Task: estimate the DFT (PBEsol) result for tetragonal GaCoRuZr [No. 111].
Answer: enthalpy of formation -0.53 eV/atom

Task: estimate the RPA@r²SCAN result for tetragonal WSiSe [No. 129].
Answer: enthalpy of formation -0.09 eV/atom